{"formula": "one adsorbed Ir atom on the bare (110) surface of InP", "xc": "r2SCAN+rVV10", "dTS(ad–P), shortest, lowest-barrier hop [Å]": 2.20, "vertical distance above the clean surface's outermost atom at the saddle of the minimum-barrier hop [Å]": 1.06, "atoms-in-molecules (AIM) charge at the saddle point of the minimum-barrier hop [e]": -0.31, "magnitude of the adatom's Hirshfeld magnetic moment (spin only) at the easiest hop's transition state [μB]": 1.05}